First-principles data

- Ga2 In1 Mn9 (space group #189): PET-OMat-S (machine-learned potential) Hill-averaged shear modulus GH 76.01 GPa, E_VRH 167.5 GPa, highest Gamma-point phonon wavenumber of the calculated cell 270.2 cm⁻¹, energy of mixing ΔE_mix (reference states: Mn3Ga and Mn3In, both in space group P-6m2) 19.80 meV per atom, Poisson's ratio from the Hill-averaged bulk and shear moduli 0.102, vL (polycrystal) 4.582 km s⁻¹
- ordered In0.5Al0.5N (space group #31): PBE Hill-averaged shear modulus GH 80.28 GPa, E_VRH 204.8 GPa